Calculated properties

Within DFT (r2SCAN), K2YBiTe4 [P2/m, #10] is found to have an E_form of -1.21 eV/atom.